Simulation summary

diamond cubic Si (Fd-3m), Se on Si's site next to Sn on Si's site, in its lowest form at each charge
functional: DD-r²SCAN
minimum principal component of the elastic dipole tensor for q = 0 (positive = expansive): 5.8 eV
intermediate eigenvalue of the elastic dipole tensor in charge state 0 (positive for lattice expansion): 10.9 eV
highest principal component of the elastic dipole tensor, P_max (charge state 0, positive for expansion of the host): 10.9 eV

Ti_Al at the Σ5(210)[001] STGB in RuAl (CsCl structure), 2.51 solute atoms per nm²
functional: LAK + Landauer transport
remark: the same calculation in r2SCAN missed its lab check on pure metals' clean boundaries; the solute hardly binds there; the solute's site lies off the boundary plane; may not be converged
additional specific resistance due to the solute: 0.15 fΩ m²
resistance–area product (RA): 2.10 fΩ m²
average electron reflection coefficient: 73.6 %
Landauer conductance per unit cross-sectional area: 0.3508 ×10¹⁵ S/m²

amorphous In-Ga-Zn-O (In:Ga:Zn = 1:2:1), O atom (bonded to 1 Ga and 3 Zn; to 1 Ga and 2 Zn without the defect; 3.02 Å from the defect) at interstitial H (charge -1; as a hydroxyl; nearest metals Zn at 2.3 Å, Zn at 2.4 Å, Zn at 2.6 Å, Ga at 2.8 Å and Ga at 3.5 Å)
functional: r²SCAN
remark: such values missed their lab check; a learned potential made the glass; metals trap two of the electrons, and in HSE06 such forms are almost never as stable as charge +1; includes a lasting rearrangement of the glass
¹⁷O quadrupolar coupling constant C_Q: 2.82 MHz
asymmetry parameter of the nuclear quadrupole interaction: 0.36

bixbyite In2O3, point defect Cd_In, C2-symmetric In site, charge -1, no free-carrier scattering, 1e20 defects/cm³
functional: HSE06 (partly with r²SCAN force constants) + T-matrix and Boltzmann transport
remark: the same calculation in r2SCAN missed its lab check on dopants that give free carriers; the defect's scattering is probably a little low
lattice thermal conductivity (T = 300 K, boundary mean free path Λb = 20 nm): 3.67 W m⁻¹ K⁻¹
lattice thermal conductivity (T = 300 K, boundary mean free path Λb = 100 nm): 6.02 W m⁻¹ K⁻¹
lattice thermal conductivity (T = 300 K, boundary mean free path Λb = 1000 nm): 9.97 W m⁻¹ K⁻¹

wurtzite AlN (P63mc), Zr_Al–Ge_Al center, in its lowest form at each charge
functional: r²SCAN
remark: not checked against measurements
relaxation volume in charge state 0: 15.3 Å3
biaxial strain coefficient of the formation energy, (001) plane, tensile strain positive, charge state q = 0: -265 meV/%
strain sensitivity of the defect formation energy under [100] uniaxial tensile stress, signed minimum over orientations (q = 0): -109 meV/%
dE_f/dε for uniaxial stress ∥ [100] (ε > 0 in tension, q = 0, max. over orientations): -88 meV/%

low-density amorphous InGaZnO4 (5.53 g/cm³), Zn atom (neighbours O at 1.87 and 1.98 Å; H at 1.59 Å; nearest metal Zn at 2.64 Å; 1.59 Å from the defect) at an O vacancy holding one H (charge -1; as H on metal; the missing O was bonded to 1 Ga and 2 Zn; nearest metals Zn at 1.2 Å, Zn at 1.8 Å, Ga at 1.9 Å, Zn at 3.3 Å and Ga at 3.8 Å)
functional: r²SCAN ΔSCF
remark: not checked against measurements; a learned potential made the glass; it may ionize in a larger cell; metals trap two of the electrons, and in HSE06 such forms are almost never as stable as charge +1; without the cell's charged background, about 0.2 eV higher per unit of positive charge
ΔBE(Zn 2p) relative to the Zn mean in the defect-free film: 0.22 eV

uncoated wurtzite-phase ZnO (10-10), ordered monolayer of the carboxylic acid C8H8O2 (R-COOH → RCOO* + H*, R = benzyl, H* on a surface anion), 2.39 molecules per nm², 2 per cell
functional: optB88-vdW on rev-vdW-DF2 geometries
remark: this kind of calculation missed its lab check; such changes were mostly too negative
work function change upon coating (vacuum level shift, no band bending): -1.14 eV

4H-SiC, O_i–Ga_Si center, 4H polytype, charge 0, spin 1/2, on the quasi-cubic site of Si, about Cs symmetry, nucleus: Si with 4 C at 1.86 to 1.89 Å, 4.46 Å from the atom with the most spin, mean of 2 alike
functional: HSE06
remark: the isotropic part lacks core polarization
smallest-magnitude principal value of the ²⁹Si hyperfine tensor: -10.3 MHz
²⁹Si principal hyperfine coupling constant (intermediate in magnitude): -10.5 MHz
silicon-29 hyperfine interaction along the principal axis of strongest coupling: -14.8 MHz

fluorinated m-ZrO2(001) (7.5 bridging F nm⁻²), recoil ejection of ZrF from the surface, kick along the outward normal to the group ZrF as a whole with ligands that it shared with its neighbours, which has 4 Zr-O, 1 Zr-F and 1 F-Zr bonds to the surface and whose Zr lies 1.14 Å below the highest atom, 1.07 nm² cell at 0 K, one trajectory after a recoil of 12.28 eV, the departing fragment being the kicked atoms with any ligands that hung on them, less any that have broken away
functional: r²SCAN molecular dynamics
remark: may be off, as the trajectory didn't conserve energy well
restoring force on the departing fragment at 149.72 fs: 1.86 eV/Å
restoring force on the departing fragment at 212.71 fs: -0.11 eV/Å

amorphous In-Ga-Zn-O (In:Ga:Zn = 5:1:6), O atom (bonded to 3 In at 2.03 to 2.22 Å), defect-free, quenched sample 5
functional: r²SCAN
remark: such values missed their lab check; a learned potential made the glass
¹⁷O quadrupolar coupling constant C_Q: 4.61 MHz
asymmetry parameter of the nuclear quadrupole interaction: 0.58

amorphous In-Zn oxide (In:Zn = 5:1), In atom (bonded to 6 O; 2.86 Å from the defect) at interstitial H (charge -1; as a hydroxyl; nearest metals In at 2.5 Å, In at 2.5 Å, In at 2.6 Å, In at 2.9 Å and In at 2.9 Å)
functional: LAK on r²SCAN geometries
remark: such values missed their lab check, which had only other elements; a learned potential made the glass; the structure isn't a minimum in HSE06; it may ionize in a larger cell; metals trap two of the electrons, and in HSE06 such forms are almost never as stable as charge +1; includes a lasting rearrangement of the glass
nuclear quadrupole interaction constant C_Q(¹¹⁵In): 388 MHz

gas-phase reaction of TaBr5 with (CH3)2NNH2 to form Ta(CH3N(CH3)NH)Br4 by proton transfer and HBr elimination
functional: ωB97M-V//ωB97X-D3(BJ)
remark: this method missed its lab check on activation energies
ΔH‡(298 K) relative to separated reactants on the singlet surface: -10.8 kJ mol⁻¹

H adatom on Al/Ni-terminated NiAl(110) with 4.3 N(CH3)2 per nm² preadsorbed, 0.94 nm² cell
functional: r²SCAN+rVV10//rev-vdW-DF2
remark: the same calculation in rev-vdW-DF2 missed its lab check on clean surfaces
formation energy E_f with respect to gaseous H2: -0.56 eV
E_ads − E_ads(clean surface), positive if weaker: -0.11 eV

bare InAs(110), etch step *In + *AsH2 + HBr(g) → *In-Br + AsH3(g) (HBr turning AsH2 into AsH3; once the site has reacted with 2 HBr), 1.57 nm² cell
functional: r²SCAN+rVV10
remark: not checked against measurements; a higher saddle may lie on the way; a lower path may exist; includes a rearrangement after desorption; the saddle covers only a later part of the step
max(E_later − E_earlier) over all pairs of states on the reaction pathway, desorption included: 0.54 eV

gas-phase ion-pair formation e⁻ + LaH(NMe2)2 → La(NMe2)2⁺ + H⁻ + e⁻
functional: CCSD(T)//ωB97X-D3(BJ)
remark: not checked against measurements
thermochemical threshold at 0 K: 6.76 eV

hydroxylated α-cristobalite SiO2(101) (single silanols, 4.9 OH/nm²), reaction O-Zr(MeCp)2(OMe)* + NH3 → O-Zr(MeCp)2(NH2)* + MeOH (co-reactant's ligand exchange; following O-H* + Zr(MeCp)2Me(OMe) → O-Zr(MeCp)2(OMe)* + CH4; the grafted Zr is bonded to one O of the surface), 1.63 nm² cell
functional: r²SCAN+rVV10
outward dipole moment change Δμ per cell after the reaction step, relative to the surface before it, excluding any gas-phase product: -0.07 e Å

monoclinic HfO2 (P21/c), Nb on Hf's site next to interstitial O, charge 0, spin 1/2, about C1 symmetry, nucleus: Hf with 8 O at 2.06 to 2.34 Å, 2.11 Å from the atom with the most spin
functional: DD-PBE0 on HSE06 geometries
remark: this charge is never the stable one
N↑ − N↓ in the atom's Voronoi cell: -0.015 electrons

rutile GeO2, point defect Ag_Ge, charge -1, spin 1, about D2h symmetry, nucleus: Ag with 6 O at 2.04 to 2.06 Å, part of the defect and with the most spin
functional: DD-PBE0 on HSE06 geometries
N↑ − N↓ in the atom's Voronoi cell: 0.947 electrons

CH3CH2I* dissociation to C2H5* + I* at the (111) surface of platinum
functional: harmonic transition-state theory on RPBE//rev-vdW-DF2
remark: further bonds break past the saddle
200 °C forward rate constant, log10(k/s⁻¹): 10.0
300 °C forward rate constant, log10(k/s⁻¹): 10.5
400 °C forward rate constant, log10(k/s⁻¹): 10.8
log10 kb (s⁻¹ per site, unit coverages) at 300 °C: 2.1
log10 of the reactive sticking coefficient at 300 °C: -4.8

SiHCl3 adsorbed on the Si-terminated TaSi2(10-12) surface pre-covered by 7.9 Cl nm⁻², 1.53 nm² cell
functional: rev-vdW-DF2
remark: the surface itself rearranges; the layer rearranges into a lower form than its reference; may include a further rebuilding of the surface
max. Cl-Si bond length (adsorbate): 2.05 Å
d_Si–H of the adsorbed species: 1.48 Å

aqueous conversion of [Ru(NH3)3(H2O)4]⁴⁺ (capped trigonal prismatic, singlet) to [Ru(NH3)3(H2O)3]⁴⁺ (octahedral, triplet), balanced by liquid water
functional: LC-ωPBE-D3(BJ)/SMD//B3LYP-D4 with no outer waters
remark: not checked against measurements
standard Gibbs free energy change at 25 °C: -49.4 kJ mol⁻¹

amorphous HfO2 film on amorphous InGaZn4O7, Zn atom (bonded to 2 O at 1.95 to 1.97 Å and 1 Ga at 2.40 Å; 1.6 Å from the defect's centre; 0.6 Å into the amorphous InGaZn4O7 from the interface) at an O vacancy (charge 0; 2.0 Å into the amorphous InGaZn4O7 from the interface) in a stack
functional: HSE06
remark: one small model of the interface; includes a wider rearrangement of the stack; atoms move off their sites
Zn IAO charge (ground state): 1.23 e

reaction Cu(hfac)(cod)* → Cu(cyclo[CH2CH2CHCHCH2CHCHCH])(hfac)* + H* on Al-terminated θ-CuAl2(001) precovered with 13.7 H per nm², 1.83 nm² cell, cod: 1,5-cyclooctadiene, hfac: hexafluoroacetylacetonate
functional: RPBE//rev-vdW-DF2
remark: the surface itself rearranges; the layer rearranges into a higher form than its reference, and a lower one may exist; may include a further rebuilding of the surface; any barrier to entering the layer is left out
TS energy vs. gas-phase reactant: 1.55 eV

β-Ga2O3 (C2/m) with P on 4.17% of the Ga sites (1.6×10²¹ cm⁻³), periodic array of neutral dopants, site beside 4 O, at the undoped r2SCAN lattice, lowest competing form, site symmetry m
functional: r²SCAN
remark: not checked against measurements
energy relative to the preferred form with site symmetry m: 0.14 eV
average P nearest-neighbor distance: 1.560 Å
smallest first-neighbour distance around phosphorus: 1.550 Å
max. P NN distance: 1.568 Å
off-site displacement of the phosphorus atom: 0.04 Å